First-principles data

ice VIII (H2O) (I41/amd), +1% biaxial strain in the (001) plane, other dimensions held by PBE+D3(BJ) (remark: doubtful) → min. O–1NN distance 0.990 Å, maximum first-shell bond length around oxygen 0.990 Å
Ba₂SrTi₃O₉ (P4/mmm, No. 123), [100] axis strained uniaxially by -1.5% by rigid-ion Morse (force field) → volume per atom 12.5 Å^3/atom
Al8Te3Se3S2 (Pm) by PBE0@PBE → theoretical band gap E_g 2.24 eV
AlB₅N₄Sb₂ (Cm, No. 8) by PBEsol → mean first-shell distance at the Sb site 2.444 Å
Ti₂CSi (R3̄m, No. 166) by r²SCAN → mean density of states in a window of roughly ±0.2 eV centred on E_F 0.433 states/eV per atom, mean Fermi velocity ⟨v_F⟩ 4.403 10⁵ m/s
hafnium titanate (P2₁2₁2, No. 18), (001)-plane biaxial strain: -2% by PET-OMat-S (machine-learned potential) → volume per atom 11.2 Å^3/atom
TaHfMoC3 (P3m1) by r²SCAN → volume per atom 11.3 Å^3/atom
LaLuNi₂O₆ (Imm2, No. 44), non-spin-polarized by PBEsol → volume per atom 10.6 Å^3/atom